We ran HSE06-D3(BJ)//r2SCAN+rVV10 on the etch step Cl2(g) → Cl (on 1 La) + Cl (on 2 La and 1 O) (Cl2 breaking its Cl-Cl bond) on h-La2O3(0001), bare (simulation cell of 1.20 nm²) (remark: not checked against measurements; the molecule's bond ends only stretched, and its full parting wasn't followed) and found that its reaction energy ΔE_r (product relative to isolated reactants) is -1.17 eV.